DFT results

- Ag3AsS4 (I-42m, tetragonal): r2SCAN meta-GGA mean electron effective mass 0.15 m_e
- K3MgZn2As3O12 (C2, monoclinic): DFT (PBEsol) mean electron effective mass 0.50 m_e
- Ta2W2O11 (R-3m): DFT (PBEsol) mean electron effective mass 0.66 m_e
- Y2CBr2 (R-3m, rhombohedral), freestanding sheet, thickness of 3 layers: optB88-vdW mean electron effective mass 0.34 m_e
- ordered Mg0.5Zn0.5CN2 (P2/m, monoclinic): vdW-DF2 mean electron effective mass 0.53 m_e
- Cd6S5Se (C222, orthorhombic): r2SCAN meta-GGA mean electron effective mass 0.14 m_e
- Cd2SiF8 (C2/m, monoclinic): HLE17 mean electron effective mass 0.61 m_e
- Rb2CdSnCl6 (R-3, rhombohedral): DFT (PBEsol) mean electron effective mass 0.38 m_e
- Lu3InS2O4 (P1, triclinic): DFT (PBEsol) mean electron effective mass 0.38 m_e
- spinel SnGe2N4: DFT (PBEsol) mean electron effective mass 0.15 m_e
- Ga2SeTe2 (Cc, monoclinic): DFT (PBEsol) mean electron effective mass 0.23 m_e
- PbO (P63mc, hexagonal), freestanding sheet, thickness of 2 layers: r2SCAN+rVV10 mean electron effective mass 0.59 m_e
- Sn2ZnO3 (Pmn21, orthorhombic), freestanding sheet, 1-layer slab: r2SCAN+D3(BJ) mean electron effective mass 0.57 m_e
- Cs2KLi3Se3O12 (Imm2, orthorhombic): r2SCAN meta-GGA mean electron effective mass 0.63 m_e
- Ba2MgAs2 (Cmc21): SCAN+rVV10 mean electron effective mass 0.43 m_e
- Ca6SeTe5 (C2/m, monoclinic): DFT (PBEsol) (remark: doubtful) mean electron effective mass 0.34 m_e